We ran LDA on IrRh2Fe3Co2 (space group Fmmm) and found that its net moment is 1.14 μB per atom.
When Cu₂O₆PbSr₃ (space group No. 2) (P-1 atomic arrangement with 44% mixed pairs) is calculated with HSE06 (remark: doubtful: this method may have relaxed the cell to another structure than the given one), the volume is 14.8 Å³ per atom.